DFT results

CdMg5Sb4 (P-42m) was studied in GGA-PBEsol, where its atomic volume equals 29.0 Å^3/atom.
Within GGA-PBE, rhombohedral MoW$_3$O$_{12}$ (R$\bar{3}$) (-1% equibiaxial strain in (11$\bar{2}$0)) is found to have an atomic volume of 13.8 Å^3/atom.
tetragonal CuInO (P4$_3$22) (under 4.5 GPa pressure) was studied in MACE-MPA-0 (machine-learned potential), where its atomic volume equals 16.4 Å^3/atom.
tetragonal Cu$_2$CaO$_4$ (I4$_1$/a) (-1.5% equibiaxial strain in (001)) was studied in r2SCAN meta-GGA, where its atomic volume equals 10.8 Å^3/atom.